1. monoclinic LaScTa2O8 (P2): LAK (remark: doubtful: it includes the strain energy of another functional's geometry) ΔH$_{mix}$ relative to LaTaO$_4$ (P2/c) and ScTaO$_4$ (P2/c) 51.91 meV atom⁻¹